Computed values

We ran r²SCAN on YUPb6 in P4/mmm and found that its E_f is -0.3 eV per atom.
We ran r2SCAN0 on NaTl2ScF6 in Fm-3m and found that its E_f is -3.2 eV per atom.
We ran r²SCAN on HfSeS in P3m1 and found that its E_f is -1.7 eV per atom.
When AlGe2As3 in R3m is calculated with r²SCAN, the E_f is -0.2 eV per atom.
When Li2BeS2 in Pna21 is calculated with GGA-PBE, the E_f is -1.1 eV per atom.
When NaLi(BH4)2 in P3m1 is calculated with HSE, the E_f is -0.3 eV per atom.
We ran r²SCAN on Cd3AsI3 in Amm2 and found that its E_f is -0.5 eV per atom.
We ran r2SCAN+U+rVV10 on ScTi4Cl10 in P1 and found that its E_f is -1.9 eV per atom.
When Mg2Ni3GaH2 in P4/mmm is calculated with r²SCAN, the E_f is -0.3 eV per atom.
We ran HSEsol on caesium tetraiodocadmate in I-42m and found that its E_f is -1.3 eV per atom.
We ran r²SCAN on manganese(II) aluminate in I-4 and found that its E_f is -2.8 eV per atom. In experiments on MnAl2O4 (cubic, Fd-3m), the formation enthalpy is -2100.4 kJ/mol (298 K).
When NbIrSi in Pnma is calculated with r²SCAN, the E_f is -0.9 eV per atom.
We ran GGA-PBE on MnFe3Co4 in Im-3m and found that its E_f is -0.1 eV per atom.
We ran r²SCAN on Tl2AgAuCl4 in Fmmm and found that its E_f is -0.8 eV per atom.
When MnMo2O4 in P2/m is calculated with r2SCAN+U, the E_f is -1.8 eV per atom.
We ran GGA-PBE on caesium tellurate in P-3m1 and found that its E_f is -1.4 eV per atom.
When ScB2O4F in Amm2 is calculated with r²SCAN, the E_f is -3.1 eV per atom.
When NbS4 in Ibam is calculated with HSEsol, the E_f is -0.8 eV per atom.
When Y6PtI10 in P-1 (no spin) is calculated with r2SCAN+rVV10, the E_f is -1.5 eV per atom.
When disilver oxide in P42/mmc is calculated with GGA-PBE, the E_f is 0.0 eV per atom. When Ag2O (phase not stated) is measured, the formation enthalpy is -31 kJ/mol (from decomposition to the elements).
We ran r²SCAN on potassium lithium molybdate in P63 and found that its E_f is -2.3 eV per atom.
We ran GGA-PBE on Li2RhF7 in P42/m and found that its E_f is -2.0 eV per atom.
We ran r²SCAN on KAg2AsO4 in I-42m and found that its E_f is -1.1 eV per atom.
We ran r²SCAN on MnScRuO6 in P312 and found that its E_f is -2.2 eV per atom.